Calculated properties

## amorphous Ga-Zn oxide (Ga:Zn = 2:1), O atom (bonded to 2 Ga and 1 Zn; 3.28 Å from the defect) at interstitial H (charge -1; as a hydroxyl; nearest metals Ga at 2.4 Å, Ga at 2.6 Å, Ga at 2.9 Å, Zn at 3.0 Å and Ga at 3.1 Å)
r²SCAN results
remark: not checked against measurements; a learned potential made the glass; metals trap two of the electrons; without the cell's charged background, about 0.2 eV higher per unit of positive charge; with the core hole its sign may differ
initial-state O 1s binding-energy shift (relative to its element's mean in the defect-free film): 0.33 eV
initial-state O 1s binding-energy shift (relative to the same atom without the defect): 0.06 eV

## amorphous In-Zn-O with In:Zn = 2:1, O atom (bonded to 3 In; to 3 In and 1 Zn without the defect; 3.33 Å from the defect) at interstitial H (charge -1; as H on metal; nearest metals Zn at 1.6 Å, Zn at 2.4 Å, In at 2.7 Å, In at 3.3 Å and In at 3.4 Å)
r²SCAN results
remark: not checked against measurements; a learned potential made the glass; usually not the lowest form at this charge; without the cell's charged background, about 0.2 eV higher per unit of positive charge; with the core hole its sign may differ
initial-state O 1s binding-energy shift (relative to its element's mean in the defect-free film): -0.44 eV
initial-state O 1s binding-energy shift (relative to the same atom without the defect): -0.11 eV

## amorphous phase of In-Ga-Zn-O with 5:1:3 cation stoichiometry, O atom (bonded to 2 In and 2 Zn; 2.52 Å from the defect) at interstitial H (charge +1; as a hydroxyl; nearest metals In at 2.5 Å, In at 2.6 Å, Zn at 2.6 Å, In at 2.7 Å and Zn at 2.7 Å)
r²SCAN results
remark: not checked against measurements; a learned potential made the glass; without the cell's charged background, about 0.2 eV higher per unit of positive charge; with the core hole its sign may differ
initial-state O 1s binding-energy shift (relative to its element's mean in the defect-free film): -0.07 eV
initial-state O 1s binding-energy shift (relative to the same atom without the defect): -0.01 eV

## amorphous phase of In-Ga-Zn-O with 1:4:1 cation stoichiometry, O atom (bonded to 2 Ga and 1 Zn; 2.53 Å from the defect) at an O vacancy holding two H (charge +2; as one H on metal and a hydroxyl; the missing O was bonded to 2 Ga and 1 Zn; nearest metals Ga at 1.8 Å, Ga at 1.9 Å, Zn at 2.6 Å, Ga at 2.9 Å and Ga at 3.7 Å)
r²SCAN results
remark: not checked against measurements; a learned potential made the glass; without the cell's charged background, about 0.2 eV higher per unit of positive charge; with the core hole its sign may differ
initial-state O 1s binding-energy shift (relative to its element's mean in the defect-free film): 0.03 eV
initial-state O 1s binding-energy shift (relative to the same atom without the defect): 0.46 eV

## amorphous In-Zn-O with In:Zn = 1:3, O atom (bonded to 1 In and 2 Zn; to 2 In and 2 Zn without the defect; 1.84 Å from the defect) at interstitial H (charge +1; as a hydroxyl; nearest metals Zn at 2.4 Å, Zn at 2.4 Å, Zn at 2.6 Å, Zn at 2.6 Å and In at 2.6 Å)
r²SCAN results
remark: not checked against measurements; a learned potential made the glass; without the cell's charged background, about 0.2 eV higher per unit of positive charge; with the core hole its sign may differ
initial-state O 1s binding-energy shift (relative to its element's mean in the defect-free film): 0.22 eV
initial-state O 1s binding-energy shift (relative to the same atom without the defect): 0.05 eV

## amorphous Ga-Zn-O with Ga:Zn = 1:2, O atom (bonded to 2 Ga and 1 Zn; 3.07 Å from the defect) at an O vacancy holding one H (charge +1; as H on metal; the missing O was bonded to 1 Ga and 2 Zn; nearest metals Ga at 1.8 Å, Zn at 1.9 Å, Zn at 2.6 Å, Zn at 3.4 Å and Ga at 3.4 Å)
r²SCAN results
remark: not checked against measurements; a learned potential made the glass; without the cell's charged background, about 0.2 eV higher per unit of positive charge; with the core hole its sign may differ
initial-state O 1s binding-energy shift (relative to its element's mean in the defect-free film): 0.13 eV
initial-state O 1s binding-energy shift (relative to the same atom without the defect): 0.17 eV

## amorphous In-Ga-O with In:Ga = 2:1, O atom (bonded to 2 In and 1 Ga; 3.52 Å from the defect) at interstitial H (charge -1; as H on metal; nearest metals Ga at 1.8 Å, In at 1.9 Å, Ga at 2.5 Å, Ga at 2.9 Å and Ga at 3.1 Å)
r²SCAN results
remark: not checked against measurements; a learned potential made the glass; usually not the lowest form at this charge; without the cell's charged background, about 0.2 eV higher per unit of positive charge; with the core hole its sign may differ
initial-state O 1s binding-energy shift (relative to its element's mean in the defect-free film): -0.51 eV
initial-state O 1s binding-energy shift (relative to the same atom without the defect): -0.31 eV

## amorphous In-Ga-Zn oxide (In:Ga:Zn = 4:1:1), O atom (bonded to 3 In and 1 Ga; 3.72 Å from the defect) at interstitial H (charge -1; as a hydroxyl; nearest metals In at 2.6 Å, In at 2.7 Å, In at 2.8 Å, Zn at 3.2 Å and In at 3.2 Å)
r²SCAN results
remark: not checked against measurements; a learned potential made the glass; it may ionize in a larger cell; metals trap two of the electrons, and in HSE06 such forms are almost never as stable as charge +1; without the cell's charged background, about 0.2 eV higher per unit of positive charge; with the core hole its sign may differ
initial-state O 1s binding-energy shift (relative to its element's mean in the defect-free film): 0.58 eV
initial-state O 1s binding-energy shift (relative to the same atom without the defect): 0.12 eV

## amorphous In-Ga-Zn oxide (In:Ga:Zn = 2:1:1), O atom (bonded to 1 In, 1 Ga and 1 Zn; 3.13 Å from the defect) at an O vacancy with one H 3.4 Å away (charge -1; as H on metal; the missing O was bonded to 3 In and 1 Zn; the metals nearest to the vacant site are Ga at 1.6 Å, In at 1.7 Å, In at 2.4 Å, Zn at 3.0 Å and In at 3.6 Å)
r²SCAN results
remark: not checked against measurements; a learned potential made the glass; metals trap two of the electrons, and in HSE06 such forms are almost never as stable as charge +1; without the cell's charged background, about 0.2 eV higher per unit of positive charge; with the core hole its sign may differ
initial-state O 1s binding-energy shift (relative to its element's mean in the defect-free film): -0.36 eV
initial-state O 1s binding-energy shift (relative to the same atom without the defect): 0.01 eV

## amorphous phase of In-Ga-Zn-O with 1:3:6 cation stoichiometry, O atom (bonded to 1 In, 1 Ga and 1 Zn; 2.84 Å from the defect) at an O vacancy with one H 2.9 Å away (charge -1; as H on metal; the missing O was bonded to 1 Ga and 2 Zn; the metals nearest to the vacant site are Ga at 1.5 Å, Zn at 1.7 Å, Zn at 1.8 Å, Zn at 2.7 Å and Ga at 3.3 Å)
r²SCAN results
remark: not checked against measurements; a learned potential made the glass; metals trap two of the electrons, and in HSE06 such forms are almost never as stable as charge +1; without the cell's charged background, about 0.2 eV higher per unit of positive charge; with the core hole its sign may differ
initial-state O 1s binding-energy shift (relative to its element's mean in the defect-free film): -0.21 eV
initial-state O 1s binding-energy shift (relative to the same atom without the defect): 0.21 eV

## amorphous InGaZnO4, O atom (bonded to 1 In and 2 Ga; 3.04 Å from the defect) at an O vacancy with one H 2.3 Å away (charge -1; as H on metal; the missing O was bonded to 3 In and 1 Ga; the metals nearest to the vacant site are In at 1.9 Å, In at 1.9 Å, Ga at 2.1 Å, In at 2.6 Å and Ga at 3.6 Å)
r²SCAN results
remark: not checked against measurements; a learned potential made the glass; it may ionize in a larger cell; metals trap two of the electrons, and in HSE06 such forms are almost never as stable as charge +1; without the cell's charged background, about 0.2 eV higher per unit of positive charge; with the core hole its sign may differ
initial-state O 1s binding-energy shift (relative to its element's mean in the defect-free film): 0.53 eV
initial-state O 1s binding-energy shift (relative to the same atom without the defect): 0.24 eV

## amorphous Ga-Zn-O with Ga:Zn = 1:1, O atom (bonded to 1 Ga and 2 Zn; 3.64 Å from the defect) at an O vacancy (charge +2; the missing O was bonded to 3 Ga; nearest metals Ga at 1.8 Å, Ga at 2.2 Å, Ga at 2.5 Å, Zn at 2.9 Å and Zn at 3.8 Å)
r²SCAN results
remark: not checked against measurements; a learned potential made the glass; includes a lasting rearrangement of the glass; without the cell's charged background, about 0.2 eV higher per unit of positive charge; with the core hole its sign may differ
initial-state O 1s binding-energy shift (relative to its element's mean in the defect-free film): -0.49 eV
initial-state O 1s binding-energy shift (relative to the same atom without the defect): 0.00 eV

## amorphous Ga2O3, O atom (bonded to 3 Ga; 2.66 Å from the defect) at an O vacancy holding two H (charge 0; as two H on metals; the missing O was bonded to 3 Ga; nearest metals Ga at 1.7 Å, Ga at 2.1 Å, Ga at 2.9 Å, Ga at 3.2 Å and Ga at 3.5 Å)
r²SCAN results
remark: not checked against measurements; a learned potential made the glass; with the core hole its sign may differ
initial-state O 1s binding-energy shift (relative to its element's mean in the defect-free film): -0.04 eV
initial-state O 1s binding-energy shift (relative to the same atom without the defect): -0.59 eV

## amorphous phase of In-Ga-Zn-O with 1:1:4 cation stoichiometry, O atom (bonded to 1 Ga and 2 Zn; to 1 Ga and 3 Zn without the defect; 3.51 Å from the defect) at an O vacancy with one H 4.2 Å away (charge -1; as H on metal; the missing O was bonded to 4 Zn; the metals nearest to the vacant site are Zn at 1.5 Å, Zn at 1.7 Å, In at 2.1 Å, Zn at 2.7 Å and Zn at 3.3 Å)
r²SCAN results
remark: not checked against measurements; a learned potential made the glass; it may ionize in a larger cell; metals trap two of the electrons, and in HSE06 such forms are almost never as stable as charge +1; without the cell's charged background, about 0.2 eV higher per unit of positive charge; with the core hole its sign may differ
initial-state O 1s binding-energy shift (relative to its element's mean in the defect-free film): 0.14 eV
initial-state O 1s binding-energy shift (relative to the same atom without the defect): -0.67 eV

## amorphous phase of In-Ga-Zn-O with 3:2:1 cation stoichiometry, O atom (bonded to 3 In and 1 Zn; 3.07 Å from the defect) at an O vacancy (charge 0; the missing O was bonded to 2 In and 1 Ga; nearest metals In at 1.5 Å, In at 1.8 Å, Ga at 2.2 Å, In at 3.6 Å and Ga at 3.7 Å)
r²SCAN results
remark: not checked against measurements; a learned potential made the glass; the structure isn't a minimum in HSE06; with the core hole its sign may differ
initial-state O 1s binding-energy shift (relative to its element's mean in the defect-free film): -0.15 eV
initial-state O 1s binding-energy shift (relative to the same atom without the defect): 0.27 eV

## amorphous In-Ga-O with In:Ga = 1:2, O atom (bonded to 2 In and 1 Ga; 2.92 Å from the defect) at interstitial H (charge -1; as a hydroxyl; nearest metals Ga at 2.4 Å, Ga at 2.5 Å, Ga at 2.5 Å, In at 2.9 Å and Ga at 3.2 Å)
r²SCAN results
remark: not checked against measurements; a learned potential made the glass; metals trap two of the electrons, and in HSE06 such forms are almost never as stable as charge +1; without the cell's charged background, about 0.2 eV higher per unit of positive charge; with the core hole its sign may differ
initial-state O 1s binding-energy shift (relative to its element's mean in the defect-free film): -0.38 eV
initial-state O 1s binding-energy shift (relative to the same atom without the defect): -0.20 eV

## amorphous In2O3, O atom (bonded to 3 In; 2.64 Å from the defect) at interstitial H (charge -1; as H on metal; nearest metals In at 1.7 Å, In at 2.2 Å, In at 2.6 Å, In at 2.8 Å and In at 2.9 Å)
r²SCAN results
remark: not checked against measurements; a learned potential made the glass; usually not the lowest form at this charge; without the cell's charged background, about 0.2 eV higher per unit of positive charge; with the core hole its sign may differ
initial-state O 1s binding-energy shift (relative to its element's mean in the defect-free film): -0.06 eV
initial-state O 1s binding-energy shift (relative to the same atom without the defect): -0.28 eV

## amorphous In-Ga-O with In:Ga = 3:1, O atom (bonded to 2 In and 1 Ga; to 3 In and 1 Ga without the defect; 1.77 Å from the defect) at an O vacancy (charge +2; the missing O was bonded to 2 In and 1 Ga; nearest metals Ga at 2.0 Å, In at 2.5 Å, In at 3.0 Å, In at 3.2 Å and Ga at 3.4 Å)
r²SCAN results
remark: not checked against measurements; a learned potential made the glass; includes a lasting rearrangement of the glass; without the cell's charged background, about 0.2 eV higher per unit of positive charge; with the core hole its sign may differ
initial-state O 1s binding-energy shift (relative to its element's mean in the defect-free film): 0.27 eV
initial-state O 1s binding-energy shift (relative to the same atom without the defect): 0.30 eV

## amorphous phase of In-Ga-Zn-O with 3:1:1 cation stoichiometry, O atom (neighbours Ga at 1.91 Å (which has 4 O), Zn at 2.05 Å (4 O), In at 2.27 Å (5 O), In at 2.32 Å (5 O); 2.73 Å from the defect) at an O vacancy (charge 0; the missing O was bonded to 3 In; nearest metals In at 1.7 Å, In at 1.9 Å, In at 2.0 Å, In at 3.6 Å and Zn at 3.7 Å)
r²SCAN results
remark: not checked against measurements; a learned potential made the glass; with the core hole its sign may differ
initial-state O 1s binding-energy shift (relative to its element's mean in the defect-free film): 0.50 eV
initial-state O 1s binding-energy shift (relative to the same atom without the defect): 0.29 eV

## amorphous phase of In-Ga-Zn-O with 2:1:3 cation stoichiometry, O atom (bonded to 4 Zn; to 3 Zn without the defect; 2.88 Å from the defect) at an O vacancy holding two H (charge 0; as two H on metals; the missing O was bonded to 3 In and 1 Zn; nearest metals In at 2.0 Å, In at 2.1 Å, Zn at 2.5 Å, In at 2.6 Å and Zn at 3.2 Å)
r²SCAN results
remark: not checked against measurements; a learned potential made the glass; with the core hole its sign may differ
initial-state O 1s binding-energy shift (relative to its element's mean in the defect-free film): 0.20 eV
initial-state O 1s binding-energy shift (relative to the same atom without the defect): 0.18 eV

## amorphous In-Ga oxide (In:Ga = 1:5), O atom (bonded to 1 In and 2 Ga; 3.65 Å from the defect) at an O vacancy (charge +2; the missing O was bonded to 3 Ga; nearest metals Ga at 1.9 Å, Ga at 2.2 Å, Ga at 2.8 Å, Ga at 3.0 Å and Ga at 3.3 Å)
r²SCAN results
remark: not checked against measurements; a learned potential made the glass; includes a lasting rearrangement of the glass; without the cell's charged background, about 0.2 eV higher per unit of positive charge; with the core hole its sign may differ
initial-state O 1s binding-energy shift (relative to its element's mean in the defect-free film): -0.72 eV
initial-state O 1s binding-energy shift (relative to the same atom without the defect): -0.16 eV

## amorphous In-Ga-Zn oxide (In:Ga:Zn = 5:1:6), O atom (bonded to 3 In and 1 Zn; 2.98 Å from the defect) at an O vacancy (charge 0; the missing O was bonded to 3 In and 1 Zn; nearest metals Zn at 1.6 Å, In at 2.1 Å, In at 2.3 Å, In at 2.8 Å and In at 2.9 Å)
r²SCAN results
remark: not checked against measurements; a learned potential made the glass; with the core hole its sign may differ
initial-state O 1s binding-energy shift (relative to its element's mean in the defect-free film): 0.17 eV
initial-state O 1s binding-energy shift (relative to the same atom without the defect): 0.19 eV

## amorphous In-Zn-O with In:Zn = 1:5, O atom (bonded to 1 In and 2 Zn; to 1 In and 3 Zn without the defect; 1.73 Å from the defect) at interstitial H (charge +1; as a hydroxyl; nearest metals Zn at 2.2 Å, Zn at 2.4 Å, Zn at 2.6 Å, Zn at 2.7 Å and In at 2.8 Å)
r²SCAN results
remark: not checked against measurements; a learned potential made the glass; without the cell's charged background, about 0.2 eV higher per unit of positive charge; with the core hole its sign may differ
initial-state O 1s binding-energy shift (relative to its element's mean in the defect-free film): -0.39 eV
initial-state O 1s binding-energy shift (relative to the same atom without the defect): -0.21 eV

## amorphous In-Zn oxide (In:Zn = 1:2), O atom (neighbours Zn at 1.94 Å (which has 4 O), Zn at 2.03 Å (5 O), In at 2.11 Å (5 O), Zn at 2.11 Å (3 O); 2.76 Å from the defect) at interstitial H (charge -1; as H on metal; nearest metals Zn at 1.6 Å, Zn at 1.9 Å, In at 2.2 Å, Zn at 3.0 Å and In at 3.4 Å)
r²SCAN results
remark: not checked against measurements; a learned potential made the glass; usually not the lowest form at this charge; without the cell's charged background, about 0.2 eV higher per unit of positive charge; with the core hole its sign may differ
initial-state O 1s binding-energy shift (relative to its element's mean in the defect-free film): 0.11 eV
initial-state O 1s binding-energy shift (relative to the same atom without the defect): -0.34 eV

## amorphous In-Ga-Zn oxide (In:Ga:Zn = 2:1:2), O atom (bonded to 1 In and 2 Ga; 2.69 Å from the defect) at interstitial H (charge +1; as a hydroxyl; nearest metals Zn at 2.4 Å, Zn at 2.4 Å, In at 2.5 Å, In at 2.6 Å and Ga at 2.7 Å)
r²SCAN results
remark: not checked against measurements; a learned potential made the glass; without the cell's charged background, about 0.2 eV higher per unit of positive charge; with the core hole its sign may differ
initial-state O 1s binding-energy shift (relative to its element's mean in the defect-free film): 0.42 eV
initial-state O 1s binding-energy shift (relative to the same atom without the defect): 0.13 eV

## amorphous Ga-Zn-O with Ga:Zn = 5:1, O atom (bonded to 3 Ga; 2.69 Å from the defect) at an O vacancy holding one H (charge +1; as H on metal; the missing O was bonded to 2 Ga and 1 Zn; nearest metals Ga at 1.8 Å, Ga at 2.2 Å, Zn at 2.4 Å, Ga at 2.9 Å and Ga at 3.1 Å)
r²SCAN results
remark: not checked against measurements; a learned potential made the glass; without the cell's charged background, about 0.2 eV higher per unit of positive charge; with the core hole its sign may differ
initial-state O 1s binding-energy shift (relative to its element's mean in the defect-free film): 0.29 eV
initial-state O 1s binding-energy shift (relative to the same atom without the defect): -0.03 eV

## amorphous phase of In-Ga-Zn-O with 2:3:1 cation stoichiometry, O atom (bonded to 1 Ga and 3 Zn; 3.01 Å from the defect) at interstitial H (charge -1; as H on metal; nearest metals In at 1.7 Å, Zn at 2.7 Å, Zn at 2.9 Å, Ga at 3.3 Å and Ga at 3.8 Å)
r²SCAN results
remark: not checked against measurements; a learned potential made the glass; usually not the lowest form at this charge; includes a lasting rearrangement of the glass; without the cell's charged background, about 0.2 eV higher per unit of positive charge; with the core hole its sign may differ
initial-state O 1s binding-energy shift (relative to its element's mean in the defect-free film): 0.52 eV
initial-state O 1s binding-energy shift (relative to the same atom without the defect): -0.08 eV

## amorphous phase of In-Ga-Zn-O with 2:2:1 cation stoichiometry, O atom (bonded to 1 In, 1 Ga and 1 Zn; to 1 In and 2 Ga without the defect; 3.69 Å from the defect) at interstitial H (charge +1; as a hydroxyl; nearest metals In at 2.7 Å, Zn at 2.9 Å, In at 3.0 Å, Zn at 3.0 Å and In at 3.0 Å)
r²SCAN results
remark: not checked against measurements; a learned potential made the glass; includes a lasting rearrangement of the glass; without the cell's charged background, about 0.2 eV higher per unit of positive charge; with the core hole its sign may differ
initial-state O 1s binding-energy shift (relative to its element's mean in the defect-free film): -0.06 eV
initial-state O 1s binding-energy shift (relative to the same atom without the defect): 0.19 eV

## amorphous In-Zn-O with In:Zn = 5:1, O atom (bonded to 4 In; 2.96 Å from the defect) at interstitial H (charge -1; as H on metal; nearest metals In at 1.9 Å, In at 2.0 Å, In at 2.9 Å, In at 3.1 Å and In at 3.3 Å)
r²SCAN results
remark: not checked against measurements; a learned potential made the glass; usually not the lowest form at this charge; includes a lasting rearrangement of the glass; without the cell's charged background, about 0.2 eV higher per unit of positive charge; with the core hole its sign may differ
initial-state O 1s binding-energy shift (relative to its element's mean in the defect-free film): 0.21 eV
initial-state O 1s binding-energy shift (relative to the same atom without the defect): 0.19 eV